Formula; Space group; System; Theory; Remark; net magnetization [μ_B/atom]
trirutile Ta2NiO6; -; -; r²SCAN+rVV10; -; 0.22
C8H28F6N2O4V2; P-1; at 0.5 GPa; r²SCAN+D3(BJ)+SOC; -; 0.04
Mn3CrCoGe3; P6322; -; DFT-PBEsol; -; 1.35
Pt6Ti2HfMg3; No. 65; -; DFT-r2SCAN; -; 0.13
USb; Pm-3m; -; DFT-PBEsol; -; 1.38
Fe2GaC; P63/mmc; -; DFT-r2SCAN; not the ground state; 0.76
Pt3CrAs2; No. 72; -; DFT-PBEsol; not the ground state; 0.32
WVS3Se; No. 156; -; r²SCAN+D3(BJ); -; 0.16